Relaxed structures from a DFT study of Al on In's site at the P core of the 30° Shockley partial in InP (F-43m)

They can include metastable forms and reference structures, such as a clean host or a free molecule. Learned potentials proposed many of the starting structures, and made any amorphous part.

The defect in the dipole's cell (AlIn287P288, charge -2), relaxed in r2SCAN:
576
Lattice="22.3452 -20.4671 0.9988 21.172 20.4671 -0.9253 0 0 16.707" pbc="T T T"
P 13.011 9.791 -0.403
In 27.566 7.253 -0.254
P 27.55 9.813 -0.254
In 15.438 10.633 -0.272
In 29.946 10.716 -0.343
P 17.895 6.381 -0.227
P 25.16 6.39 -0.193
In 20.312 7.226 -0.19
P 20.293 9.784 -0.203
In 22.708 10.638 -0.199
P 15.47 13.196 -0.244
P 22.722 13.194 -0.157
In 17.896 14.045 -0.165
In 25.135 14.056 -0.195
In 25.223 3.832 -0.134
P 17.964 16.602 -0.068
P 25.163 16.608 -0.106
In 22.938 0.419 0.023
In 20.392 17.469 -0.043
P 13.335 -0.462 0.074
In 27.994 -2.981 0.235
In 13.441 -3.015 0.255
P 30.529 -7.234 0.394
P 11.109 -4.029 0.432
P 32.974 -3.742 0.371
Al 11.145 -6.401 0.459
In 32.949 -6.324 0.486
P 8.888 -7.202 0.616
In 6.396 -2.967 0.756
In 35.415 -2.927 0.855
P 6.52 -0.42 0.945
In 4.163 0.439 0.976
P 42.94 -0.44 1.13
In 40.555 0.427 1.186
P 35.615 -0.394 1.289
P 4.426 2.992 1.259
In 6.896 3.781 1.346
P 6.934 6.359 1.443
In 35.924 3.893 1.524
P 35.969 6.444 1.56
In 9.368 7.191 1.619
P 11.881 2.909 1.741
P 33.519 3.131 1.692
In 31.148 7.308 1.702
P 31.13 9.852 1.73
In 11.796 10.669 1.667
P 9.804 -0.6 1.761
In 14.278 3.808 1.847
P 14.245 6.376 1.766
P 28.767 6.397 1.829
P 16.659 9.786 1.826
In 26.324 10.642 1.839
In 28.827 3.836 1.888
P 21.529 6.378 1.904
In 16.665 7.223 1.851
In 23.94 7.229 1.894
P 23.915 9.785 1.885
In 19.079 10.636 1.883
P 19.104 13.195 1.925
P 26.342 13.191 1.871
In 21.523 14.052 1.94
P 31.261 -0.454 1.978
P 19.178 2.976 1.951
P 26.429 2.974 1.957
In 21.59 3.82 1.967
P 21.58 16.609 2.038
In 24 17.48 2.004
P 16.893 -0.422 2.136
P 24.176 -0.442 2.106
In 19.299 0.422 2.109
In 26.574 0.419 2.07
In 12.059 0.357 2.152
P 19.526 -17.479 2.307
In 21.939 -16.62 2.264
P 22.008 -14.06 2.345
P 19.577 -7.235 2.35
In 21.989 -6.393 2.338
P 21.926 -3.837 2.256
In 17.057 -2.972 2.274
In 24.338 -2.995 2.268
In 33.503 0.664 2.335
In 17.201 -13.186 2.4
In 24.428 -13.214 2.355
P 24.446 -10.652 2.378
P 17.201 -10.633 2.423
In 19.609 -9.79 2.376
In 26.872 -9.818 2.426
P 26.857 -7.255 2.387
P 12.257 -7.164 2.439
In 14.693 -6.369 2.405
P 14.66 -3.818 2.364
P 29.231 -3.842 2.356
In 31.65 -2.952 2.395
In 12.349 -9.73 2.522
In 29.278 -6.401 2.462
In 9.932 -2.987 2.504
P 31.73 -10.692 2.567
P 34.164 -7.219 2.603
In 7.581 -6.415 2.701
In 36.599 -6.398 2.832
P 7.556 -3.885 2.811
P 36.658 -3.838 2.926
In 39.107 -3.007 3.027
In 7.897 0.375 3.047
P 3.008 -0.427 3.094
In 0.615 0.432 3.165
P 39.361 -0.458 3.255
In 36.973 0.376 3.361
P 8.117 2.929 3.46
P 37.096 2.961 3.575
In 34.763 7.308 3.648
P 10.585 6.311 3.739
In 10.573 3.717 3.758
In 32.379 3.997 3.806
P 32.343 6.526 3.794
In 12.999 7.208 3.834
P 13.009 9.787 3.776
In 29.927 10.669 3.835
In 27.557 7.243 3.919
P 27.526 9.796 3.922
In 15.434 10.637 3.904
P 15.462 13.202 3.932
P 15.525 2.969 3.969
P 30.036 2.972 3.963
In 17.945 3.816 4.026
In 25.215 3.824 4.037
P 17.89 6.376 3.952
P 25.153 6.38 3.98
In 20.308 7.224 3.987
P 20.293 9.783 3.972
In 22.708 10.638 3.977
P 22.732 13.196 4.016
In 17.889 14.045 4.015
In 25.149 14.056 3.975
In 30.121 0.392 4.104
P 22.814 2.969 4.061
P 17.951 16.604 4.121
P 25.183 16.613 4.078
In 20.377 17.47 4.135
P 27.733 -0.452 4.193
P 20.563 -0.436 4.181
In 15.642 0.417 4.217
In 22.959 0.416 4.177
P 23.138 -17.474 4.348
In 20.701 -2.988 4.331
P 13.223 -0.428 4.342
In 18.317 -16.627 4.404
In 25.569 -16.624 4.35
P 25.635 -14.061 4.446
In 20.8 -13.21 4.437
P 23.206 -7.246 4.433
In 18.345 -6.387 4.426
P 25.565 -3.852 4.374
P 18.298 -3.835 4.351
In 27.982 -2.996 4.418
P 18.389 -14.063 4.475
In 28.068 -13.227 4.516
P 28.094 -10.658 4.528
P 20.813 -10.649 4.462
In 15.987 -9.781 4.511
In 23.229 -9.804 4.462
P 15.936 -7.232 4.475
In 25.627 -6.409 4.464
P 32.987 -3.73 4.545
In 13.453 -2.973 4.461
P 13.577 -10.61 4.579
In 30.522 -9.805 4.635
P 30.532 -7.227 4.572
In 11.116 -6.346 4.622
In 32.952 -6.316 4.662
P 11.049 -3.78 4.679
P 8.738 -7.255 4.8
In 6.43 -3.004 4.936
In 35.453 -2.969 5.025
P 6.661 -0.447 5.139
In 33.586 0.659 5.132
In 4.255 0.429 5.182
P 42.897 -0.437 5.301
In 40.505 0.429 5.379
P 4.436 2.988 5.441
P 35.827 -0.469 5.491
In 6.883 3.818 5.521
P 6.931 6.384 5.619
In 35.947 3.908 5.672
P 35.97 6.458 5.721
In 9.367 7.198 5.798
In 11.796 10.67 5.843
P 11.834 2.882 5.934
P 33.561 3.11 5.863
P 14.23 6.356 5.947
In 31.139 7.304 5.904
P 31.128 9.843 5.915
In 14.263 3.784 6.032
In 28.814 3.834 6.03
P 28.758 6.392 6.001
In 16.655 7.213 6.027
P 16.652 9.777 6
In 26.316 10.629 6.02
P 19.193 2.976 6.123
P 26.419 2.97 6.129
In 21.602 3.822 6.143
P 21.53 6.378 6.08
In 23.941 7.225 6.068
P 23.907 9.78 6.063
In 19.075 10.628 6.058
P 19.103 13.187 6.096
P 26.308 13.18 6.066
In 21.522 14.047 6.112
P 31.464 -0.381 6.181
P 21.575 16.604 6.208
In 23.991 17.478 6.181
P 16.977 -0.436 6.256
P 24.149 -0.449 6.286
In 19.363 0.424 6.255
In 26.536 0.415 6.265
In 21.93 -16.619 6.441
P 21.921 -3.84 6.431
In 17.095 -2.987 6.437
In 24.333 -3 6.445
P 19.514 -17.477 6.484
P 22.002 -14.058 6.522
In 24.423 -13.208 6.533
In 19.605 -9.789 6.55
P 19.566 -7.234 6.519
In 21.98 -6.395 6.511
P 14.71 -3.86 6.508
P 29.256 -3.818 6.53
In 12.092 0.38 6.534
In 17.203 -13.182 6.57
P 17.195 -10.629 6.594
P 24.446 -10.646 6.556
In 26.873 -9.81 6.609
P 26.863 -7.245 6.567
In 14.749 -6.409 6.586
In 29.288 -6.383 6.639
In 31.678 -2.907 6.571
P 31.73 -10.688 6.744
In 12.375 -9.817 6.69
P 12.354 -7.277 6.662
P 34.162 -7.219 6.78
In 7.54 -6.44 6.914
In 9.935 -3.104 6.909
In 36.597 -6.402 7.021
P 7.53 -3.901 7.028
P 36.644 -3.844 7.131
In 39.084 -2.99 7.212
P 2.991 -0.427 7.241
In 0.604 0.434 7.309
In 7.665 0.424 7.345
P 39.297 -0.435 7.461
In 36.909 0.465 7.606
P 8.089 2.954 7.632
P 9.938 -0.64 7.77
P 37.09 3.023 7.763
In 34.763 7.273 7.834
P 10.577 6.313 7.917
In 10.565 3.723 7.966
In 32.361 3.904 7.955
P 32.351 6.455 7.962
In 12.995 7.208 8.015
P 13.007 9.786 7.951
In 29.914 10.651 8.018
P 15.558 2.973 8.139
P 29.995 2.999 8.13
P 17.898 6.388 8.127
In 27.553 7.224 8.1
P 27.518 9.778 8.101
In 15.435 10.628 8.081
P 15.469 13.192 8.109
In 30.17 0.451 8.211
P 22.819 2.969 8.241
In 17.968 3.833 8.196
In 25.222 3.822 8.217
P 25.147 6.376 8.159
In 20.315 7.229 8.163
P 20.29 9.785 8.151
In 22.704 10.634 8.156
P 22.71 13.189 8.2
In 17.895 14.042 8.187
In 25.12 14.045 8.168
P 27.777 -0.437 8.342
P 17.956 16.6 8.283
P 25.142 16.596 8.261
In 20.381 17.468 8.309
P 20.56 -0.434 8.369
In 15.858 0.434 8.36
In 22.955 0.414 8.366
P 23.134 -17.473 8.521
In 25.565 -16.622 8.531
P 18.307 -3.838 8.533
P 25.571 -3.843 8.55
In 20.706 -2.986 8.51
P 13.527 -0.489 8.456
In 18.325 -16.611 8.587
P 25.632 -14.06 8.62
In 20.797 -13.201 8.615
P 20.809 -10.641 8.639
In 23.227 -9.798 8.64
P 23.202 -7.239 8.61
In 18.36 -6.392 8.614
In 25.625 -6.402 8.641
In 13.549 -3.043 8.623
In 27.99 -2.983 8.588
P 18.385 -14.049 8.655
In 28.067 -13.235 8.707
P 28.092 -10.664 8.709
In 15.986 -9.798 8.694
P 15.957 -7.246 8.676
P 30.528 -7.23 8.749
P 32.973 -3.74 8.724
P 13.58 -10.646 8.779
In 30.519 -9.807 8.813
In 11.185 -6.566 8.822
In 32.948 -6.322 8.84
P 11.231 -4.058 8.837
P 8.744 -7.28 8.984
In 6.368 -2.992 9.136
In 35.414 -2.924 9.206
P 6.433 -0.444 9.374
In 4.091 0.448 9.395
P 42.921 -0.44 9.462
In 40.54 0.431 9.526
P 35.615 -0.39 9.638
P 4.412 2.995 9.629
In 6.881 3.787 9.733
P 6.929 6.361 9.809
In 35.921 3.9 9.88
P 35.96 6.453 9.923
P 9.995 -0.66 10.024
P 33.517 3.13 10.046
In 9.363 7.192 9.984
In 11.794 10.668 10.021
P 11.899 2.906 10.088
P 14.248 6.378 10.12
In 31.144 7.287 10.058
P 31.133 9.827 10.086
In 14.303 3.813 10.202
In 28.824 3.826 10.244
P 28.761 6.384 10.183
In 16.669 7.226 10.206
In 23.943 7.23 10.248
P 16.657 9.787 10.18
P 23.912 9.785 10.241
In 19.078 10.634 10.239
In 26.321 10.638 10.197
P 26.323 13.189 10.239
P 31.259 -0.453 10.333
P 19.197 2.98 10.301
P 26.426 2.968 10.312
In 21.604 3.827 10.319
P 21.533 6.382 10.257
P 19.098 13.192 10.28
In 21.517 14.046 10.301
In 26.572 0.414 10.425
P 21.557 16.601 10.393
In 23.971 17.471 10.37
P 17.005 -0.433 10.481
P 24.173 -0.443 10.463
In 12.27 0.382 10.482
In 19.383 0.429 10.461
In 21.931 -16.615 10.618
P 21.924 -3.837 10.612
In 17.116 -2.986 10.626
In 24.337 -2.995 10.622
P 19.519 -17.476 10.659
P 22.001 -14.055 10.697
In 24.422 -13.211 10.711
P 24.441 -10.649 10.732
In 19.602 -9.788 10.732
P 26.852 -7.254 10.744
P 19.566 -7.233 10.713
In 21.981 -6.392 10.694
P 14.739 -3.868 10.718
P 29.228 -3.841 10.711
In 31.648 -2.952 10.749
In 33.503 0.664 10.689
In 17.194 -13.185 10.757
P 17.192 -10.631 10.783
In 26.868 -9.818 10.789
In 14.758 -6.417 10.782
In 29.275 -6.4 10.817
P 31.728 -10.692 10.921
In 12.386 -9.849 10.902
P 12.379 -7.318 10.932
In 9.999 -3.12 10.859
P 34.163 -7.22 10.956
In 7.554 -6.412 11.089
In 36.598 -6.399 11.184
P 7.575 -3.871 11.175
P 36.654 -3.838 11.278
In 39.102 -3.006 11.38
In 7.884 0.326 11.408
P 2.91 -0.438 11.458
In 0.544 0.44 11.518
P 39.357 -0.456 11.603
In 36.97 0.378 11.712
P 8.161 2.885 11.797
P 37.092 2.963 11.93
In 34.767 7.298 12.034
In 10.612 3.704 12.137
P 10.591 6.301 12.087
P 13.009 9.787 12.128
In 32.379 3.993 12.163
P 32.343 6.52 12.153
In 13.001 7.209 12.191
In 29.926 10.662 12.187
P 15.554 2.976 12.319
P 30.035 2.971 12.321
P 17.901 6.385 12.305
P 25.153 6.38 12.335
In 20.317 7.23 12.342
In 27.557 7.24 12.273
P 20.297 9.787 12.328
P 27.526 9.791 12.276
In 15.433 10.637 12.259
In 22.712 10.64 12.335
P 15.458 13.202 12.286
P 22.816 2.971 12.418
In 17.965 3.827 12.375
In 25.216 3.824 12.393
P 22.732 13.195 12.378
In 17.885 14.044 12.37
In 25.149 14.057 12.35
P 25.179 16.608 12.425
In 15.757 0.425 12.533
In 22.969 0.418 12.543
In 30.119 0.39 12.461
P 17.941 16.602 12.475
In 20.366 17.469 12.493
P 13.388 -0.451 12.614
P 27.73 -0.452 12.552
P 20.576 -0.433 12.563
P 23.124 -17.47 12.703
In 25.557 -16.617 12.721
P 18.311 -3.835 12.728
P 25.561 -3.849 12.732
In 20.711 -2.986 12.696
In 18.312 -16.624 12.758
P 18.385 -14.06 12.831
P 25.629 -14.056 12.801
In 20.795 -13.206 12.792
P 20.808 -10.645 12.818
In 23.225 -9.801 12.818
P 23.202 -7.242 12.789
In 18.35 -6.388 12.807
In 25.624 -6.406 12.82
In 13.501 -3.004 12.779
In 27.98 -2.995 12.774
In 28.069 -13.243 12.893
P 28.095 -10.669 12.887
In 15.988 -9.785 12.885
P 15.942 -7.236 12.89
P 30.531 -7.229 12.924
P 32.986 -3.731 12.898
P 13.583 -10.624 13.003
In 30.52 -9.807 12.991
In 11.163 -6.444 13.021
In 32.951 -6.317 13.015
P 11.145 -3.915 12.972
P 8.75 -7.265 13.156
In 6.412 -2.953 13.294
In 35.453 -2.969 13.379
P 6.56 -0.417 13.485
In 4.191 0.424 13.513
In 33.588 0.657 13.488
P 42.868 -0.438 13.666
In 40.484 0.429 13.738
P 35.831 -0.47 13.845
P 4.435 2.981 13.792
In 6.916 3.731 13.892
In 35.948 3.902 14.036
P 6.943 6.324 13.973
P 35.975 6.451 14.1
P 9.812 -0.629 14.207
P 33.562 3.107 14.22
In 9.368 7.182 14.15
In 11.793 10.666 14.196
P 11.888 2.897 14.277
P 14.246 6.372 14.297
In 31.141 7.311 14.26
P 31.13 9.849 14.27
In 14.285 3.802 14.381
In 28.814 3.839 14.387
P 21.535 6.381 14.435
P 28.76 6.398 14.357
In 16.665 7.224 14.38
In 23.946 7.232 14.425
P 16.658 9.786 14.354
P 23.919 9.787 14.419
In 19.079 10.632 14.413
In 26.328 10.644 14.376
P 26.351 13.193 14.425
P 31.465 -0.382 14.536
P 19.192 2.979 14.482
P 26.419 2.974 14.486
In 21.601 3.825 14.499
P 19.103 13.19 14.451
In 21.521 14.049 14.469
In 23.991 17.479 14.527
P 16.958 -0.429 14.643
In 19.348 0.426 14.631
In 26.536 0.419 14.626
P 21.574 16.605 14.559
P 24.147 -0.445 14.655
In 12.062 0.336 14.678
P 19.507 -17.478 14.837
In 21.921 -16.616 14.797
P 21.921 -3.837 14.799
In 17.082 -2.981 14.801
In 24.333 -2.996 14.805
P 22 -14.056 14.875
In 17.206 -13.182 14.933
In 24.42 -13.206 14.888
P 24.446 -10.645 14.908
In 19.607 -9.788 14.912
P 19.574 -7.233 14.892
P 26.865 -7.245 14.919
In 21.985 -6.392 14.873
P 14.694 -3.839 14.884
P 29.257 -3.819 14.884
In 31.678 -2.908 14.925
P 17.199 -10.629 14.964
In 26.873 -9.81 14.962
In 14.704 -6.386 14.978
In 29.289 -6.384 14.993
P 31.729 -10.7 15.095
In 12.361 -9.763 15.095
P 34.16 -7.222 15.133
In 9.953 -2.991 15.083
P 12.283 -7.211 15.197
In 7.589 -6.401 15.278
In 36.595 -6.403 15.375
P 7.559 -3.871 15.353
P 36.643 -3.844 15.486
In 39.084 -2.992 15.57
P 2.961 -0.429 15.588
In 7.992 0.306 15.676
In 0.588 0.437 15.668
P 39.3 -0.439 15.829
In 36.912 0.457 15.967
P 8.15 2.894 16.003
P 37.095 3.013 16.12
In 34.76 7.293 16.199
In 10.592 3.72 16.304
In 32.363 3.911 16.31
P 10.591 6.314 16.265
P 32.353 6.463 16.318
In 13.002 7.213 16.364
P 15.539 2.965 16.496
P 29.998 3.004 16.484
In 30.174 0.456 16.565
P 22.818 2.975 16.599
In 17.948 3.82 16.551
P 20.537 -0.429 16.745
P 27.782 -0.435 16.697
In 15.706 0.407 16.706
P 23.135 -17.471 16.87
In 18.327 -16.616 16.943
In 25.569 -16.621 16.876
P 18.287 -3.826 16.904
P 25.575 -3.842 16.905
In 20.691 -2.982 16.873
P 18.393 -14.055 17.011
P 25.635 -14.059 16.971
In 20.802 -13.204 16.972
In 28.076 -13.248 17.045
P 20.818 -10.645 16.995
In 23.233 -9.799 16.995
P 15.946 -7.227 17.045
P 23.212 -7.241 16.965
In 18.351 -6.381 16.975
In 25.632 -6.4 16.994
P 28.096 -10.673 17.055
In 15.982 -9.78 17.056
P 13.577 -10.622 17.158
In 30.52 -9.812 17.163
